DFT results

gas-phase dissociation SiCl3(OiPr)⁺ → SiCl3⁺ + OiPr / ωB97M-V//ωB97X-D3(BJ) (remark: not checked against measurements) / ΔE of dissociation at 0 K 2.80 eV